Calculated properties

## TaN (space group P-6m2, No. 187), B bound to the N vacancy, B adjacent to 6 Ta, counting the cost of creating the vacancy, α-rhombohedral boron as B source, pure N as sink for the removed atom
RPBE on rescaled r2SCAN geometries results
remark: not checked against measurements
solution energy (without zero-point energy): 2.17 eV

## Pbcn HfO$_2$ (111) slab in vacuum (5 cation layers), 4.9 × 5.7 × 5.2 Å cell setting, -3% equibiaxial strain, adsorbate-free
r2SCAN+rVV10 results
remark: not checked against measurements; the film left that phase as it relaxed, and what it became depends on the search
mean cation Bader charge in cation layer 1 (counted from the surface, mean of both faces): 2.63 e
mean cation Bader charge in cation layer 2 (counted from the surface, mean of both faces): 2.66 e
mean cation Bader charge in cation layer 3 (counted from the surface, mean of both faces): 2.66 e

## amorphous In-Ga-Zn-O (In:Ga:Zn = 1:4:1), O atom (bonded to 2 In, 1 Ga and 1 Zn; 3.41 Å from the defect) at interstitial H (charge -1; as a hydroxyl; nearest metals Ga at 2.4 Å, Zn at 2.5 Å, Zn at 2.5 Å, Ga at 2.8 Å and In at 3.0 Å)
HSE06 on r2SCAN geometries results
remark: such values missed their lab check; a learned potential made the glass; it may ionize in a larger cell; metals trap two of the electrons, and in HSE06 such forms are almost never as stable as charge +1
quadrupole coupling C_Q of ¹⁷O: 2.04 MHz

## carbon-doped oxide (SiCOH) with two CH3 for every three Si (amorphous Si$_{27}$C$_{18}$O$_{45}$H$_{54}$ model), reaction Si-O + HCl → Si-Cl + H-O of one molecule with one Si-O bond, for one representative 1.62 Å Si–O bond, attacked Si coordinated by 4 O, leaving O by 2 Si, Si–O–Si angle 139°
r2SCAN+rVV10 results
remark: the glass is a bond-switching model
zero-point correction to the energy of the molecule beside the bond before it reacts (relative to the free gas and the empty glass): 0.05 eV
zero-point correction to the reaction energy (from the free gas and the empty glass): 0.13 eV

## F-for-O substitution in amorphous In-Zn oxide with 5 In to every 1 Zn, O position with first-shell In at 2.10, 2.11, 2.15 Å in the undefected host, E$_F$ at the CB minimum, (1/2)F$_2$ and (1/2)O$_2$ as energy references
HISS results
remark: a learned potential made the glass; not checked against measurements; one site in one model; may include the glass's own relaxation; the ion has left its site, so it's more like an interstitial near a neutral vacancy; in a larger cell the conduction band may take its electrons
formation energy (charge -1): 0.85 eV

## gas-phase dissociative ionization e⁻ + AlH2(OtBu) → AlH2 + OtBu⁺ (rearranged) + 2 e⁻
CCSD(T)//ωB97X-D3(BJ) results
remark: not checked against measurements
thermochemical threshold energy at 0 K: 11.03 eV

## ε-SnCu$_3$ (space group Pmmn, No. 59), axes labelled so that a is shorter than b
r2SCAN + Boltzmann transport results
remark: this method missed its lab check
phonon-limited resistivity at 673 K (along a): 12.6 μΩ cm
phonon-limited resistivity at 673 K (along b): 14.4 μΩ cm
phonon-limited resistivity at 673 K (along c): 16.0 μΩ cm
phonon-limited resistivity at 673 K (averaged over directions): 14.2 μΩ cm

## a-SiO$_2$ slab with 4.1 surface OH per nm², reaction Hacac → acac* + H* (by O-H scission, opening one of the surface's Si-O bonds; Hacac = acetylacetone (enol)), slab cell with a surface area of 1.45 nm²
r2SCAN+rVV10 results
remark: this method missed its lab check on barriers; one patch of a glass that a learned potential made; the slab has a lower form
activation barrier (from the adsorbed state): 1.42 eV
transition-state energy (relative to the separated reactants): 0.27 eV

## Ag$_5$Ba (space group P6/mmm, No. 191), geometry optimized at the r²SCAN level
LAK + Boltzmann transport with a constant mean free path results
remark: the same calculation in r2SCAN missed its lab check; a component's sign depends on the scattering that is assumed; so anisotropic that a polycrystal's value can lie far from the mean
ordinary weak-field Hall coefficient at 295 K (negative if electron-like) (field along a): -1.24 ×10⁻¹⁰ m³/C
ordinary weak-field Hall coefficient at 295 K (negative if electron-like) (field along c): -7.40 ×10⁻¹⁰ m³/C
ordinary weak-field Hall coefficient at 295 K (negative if electron-like) (averaged over directions): -3.29 ×10⁻¹⁰ m³/C

## CHC/Al$_3$Sc(111), Al/Sc-terminated surface, lateral cell area: 1.16 nm²
r2SCAN+rVV10//rev-vdW-DF2 results
remark: not checked against measurements; the surface itself rearranges; lies above a mixture of thinner and denser layers in rev-vdW-DF2
mean formation energy per adsorbate (5.2 per nm², against CH4(g) and H2(g)): 3.43 eV
mean formation energy per adsorbate (8.6 per nm², against CH4(g) and H2(g)): 3.81 eV

## SiBCN (amorphous, 8 at% H, model formula Si$_{28}$B$_{24}$N$_{54}$C$_8$H$_{10}$), reaction Si-N + NH3 → Si-NH2 + H-N of one molecule with one Si-N bond, one 1.71 Å Si-N bond singled out for a low TS, attacked Si center bearing 2 N and 1 C, outgoing N attached to 3 Si with its other bonds 112° and 114° from the one that breaks
PBE0-D3(BJ) on r2SCAN+rVV10 geometries results
remark: barely checked against measurements; the glass is a bond-switching model; this glass's gap and easiest reactions may be those of defects; probably about 0.2 eV too low, to judge by coupled cluster on molecules; the attacked bond doesn't fully break
transition-state energy (relative to the free gas and the empty glass): -0.40 eV
activation barrier (from the molecule's lowest state beside the bond): 1.54 eV

## gaseous RuCpMe, name: (cyclopentadienyl)(methyl)ruthenium
ωB97M-V//ωB97X-D3(BJ) results
change in the cation's energy on relaxing from the neutral's geometry: -0.30 eV

## adsorbed CH$_3$CH$_2$CH$_2$CH on Ir(211)
r2SCAN+rVV10//rev-vdW-DF2 results
remark: the same calculation in rev-vdW-DF2 missed its lab check
formation energy (against CH4(g) and H2(g)): 1.75 eV

## TaC (space group Fm-3m, No. 225), F bound to the Ta vacancy, 5 Ta and 7 C around the F atom, C of the host moved out of lattice position
r2SCAN meta-GGA results
vibrational energy ħω of F in the fixed host (lowest of three modes): 26 meV
vibrational energy ħω of F in the fixed host (middle of three modes): 26 meV
vibrational energy ħω of F in the fixed host (highest of three modes): 31 meV

## beta-Si$_3$N$_4$, point defect Na$_{Si}$, charge state -3, free-carrier scattering neglected, defect concentration 1 × 10²⁰ cm⁻³
PBEsol (partly with r2SCAN force constants) + T-matrix and Boltzmann transport results
remark: the same calculation in r2SCAN missed its lab check on dopants that give free carriers; the defect's scattering is probably a little low; this method makes the pure crystal's conductivity far too high
mean phonon-defect scattering rate from the force-constant change alone (2 THz): 9.7 ns⁻¹
mean phonon-defect scattering rate from the force-constant change alone (3 THz): 190 ns⁻¹
mean phonon-defect scattering rate from the force-constant change alone (4 THz): 160 ns⁻¹
mean phonon-defect scattering rate from the force-constant change alone (6 THz): 280 ns⁻¹
mean phonon-defect scattering rate from the force-constant change alone (8 THz): 220 ns⁻¹
mean phonon-defect scattering rate from the force-constant change alone (12 THz): 180 ns⁻¹

## W(110) (clean surface), reaction [C2H3O2]* + Mo(C6H6)2 → [C2H3O2]Mo(C6H6)* + C6H6 at a full inhibitor layer of acetic acid (bound by AcOH → C2H3O2* + ½ H2; 7.4 per nm²), slab cell with a surface area of 1.48 nm²
rev-vdW-DF2//r2SCAN+rVV10 results
remark: not checked against measurements; a lower path may exist; from a constrained structure, not a true saddle
activation barrier (from the adsorbed state): 2.63 eV

## α-Al$_2$O$_3$(0001) (initially bare) at a coverage of 7.3 HBr/nm², A = 1.37 nm² per surface cell
r2SCAN+rVV10 results
remark: a rebuilt layer, which a real surface needn't reach
shift of the vacuum level from the unmodified surface (against the potential deep in the slab): 2.35 eV

## β-Ga$_2$O$_3$, C$_{O}$-C$_{O}$ associate, net charge +2, at the O lattice position having 3 Ga atoms 1.84 to 1.94 Å away
r2SCAN meta-GGA results
remark: leaves out electrons in basins with no nucleus
Bader charge of Ga (mean over 2 atoms 3.4 Å from the defect's centre): 1.94 e
Bader charge of O (one atom 3.5 Å from the defect's centre): -1.29 e
Bader charge of O (one atom 3.6 Å from the defect's centre): -1.29 e
Bader charge of O (one atom 3.7 Å from the defect's centre): -1.29 e
Bader charge of O (one atom 4.2 Å from the defect's centre): -1.29 e

## CsCl-type IrAl(110)/7.9 F atoms per nm²/CsCl-type IrAl(110) junction, bottom layer named first, in-plane close-packed directions parallel
r2SCAN meta-GGA results
remark: this method missed its lab check; an idealized interface; the parted faces rebuild; a lower structure may exist
work of separation (at the weakest cut): 2.50 J/m²

## the gas-phase dissociative ionization e⁻ + Si(tBu)F2 → Si(tBu)F + F⁺ + 2 e⁻
ωB97M-V//ωB97X-D3(BJ) results
remark: not checked against measurements
thermochemical threshold energy at 0 K: 22.52 eV

## β-SiC, V$_{C}$-H$_{i}$ associate, 3C polytype, charge 0, spin 1/2, about C2v symmetry, nucleus: Si with 4 C at 1.89 Å, 3.01 Å from the atom with the most spin, mean of 2 alike
DD-PBE0 on HSE06 geometries results
remark: the isotropic part lacks core polarization
isotropic ²⁹Si hyperfine coupling a: -21.4 MHz
axial ²⁹Si hyperfine coupling b (A∥ = a + 2b): -2.16 MHz

## the gas-phase dissociative electron attachment e⁻ + GeH3Ph → GeH2Ph + H⁻
ωB97M-V//ωB97X-D3(BJ) results
remark: not checked against measurements
thermochemical threshold energy at 0 K: 2.73 eV

## Si-terminated HfSi(210) slab with CH$_3$NH$_2$ adsorbed (bulk axes b < c < a)
rev-vdW-DF2 results
remark: this method missed its lab check on binding energies
harmonic free energy of adsorption at 10 Pa (200 °C): -0.25 eV
harmonic free energy of adsorption at 10 Pa (300 °C): -0.01 eV
harmonic free energy of adsorption at 10 Pa (400 °C): 0.23 eV

## bare Mo(110) surface relative to amorphous SiO$_2$ with 4.1 OH nm⁻², initial uptake of MoOCl4 after the inhibitor butanal (100 Pa; a full layer wherever it stays), precursor gas at 10 Pa
transition-state theory on optB88-vdW//r2SCAN+rVV10 (no better than guessing on published processes) results
remark: r2SCAN+rVV10 missed its lab check on sticking probabilities; first steps on ideal surfaces, not a film's selectivity; one patch of a glass that a learned potential made; the slab has a lower form; this approach missed its lab check on selectivity; uptake on Mo(110) is rough
log10 of the uptake rate on Mo(110) over that on SiO2 (250 °C): 1.1